According to diffusion Monte Carlo on cohesion (with LDA's fixed nodes, against r2SCAN+rVV10), Cs2LiAlAs2 (Ibam) has a correction by diffusion Monte Carlo to the cohesive energy of -0.13 eV per atom.